Within LDA, L12 Mn3Ge (space group Pm-3m) (+1.6% biaxial strain in the (111) plane) is found to have a net moment of 1.7 μB/atom. In the lab, unstrained Mn3Ge (D0_22, I4/mmm) shows a saturation moment per atom of 0.23 μB (298 K, composition Mn3.4Ge).
Within r²SCAN, CaCo$_3$SiGe$_3$O$_{12}$ (space group R$\bar{3}$, no. 148) is found to have a net moment of 0.5 μB/atom.
Within optB88-vdW+SOC, Mg$_3$Co$_4$Ga (space group P4/mmm, no. 123) is found to have a net moment of 0.1 μB/atom.
Within SOGGA, Ca$_4$AgTiN$_2$ (space group Amm2, no. 38) is found to have a net moment of 0.4 μB/atom.
Co6Sn5Al (space group Cmmm) (+1.2% biaxial strain in the (010) plane) was studied in HSE, where its net moment equals 0.5 μB/atom.
CrMnSe$_4$ (space group C2/m, no. 12) was studied in r²SCAN, where its net moment equals 0.9 μB/atom.
MnCr$_2$SiSe$_6$ (space group R3, no. 146) (biaxially strained by -2% in the (0001) plane) was studied in LDA, where its net moment equals 1.1 μB/atom.
Cr2PdS6 (space group P-31m) (at 2 GPa) was studied in vdW-DF2, where its net moment equals 0.5 μB/atom.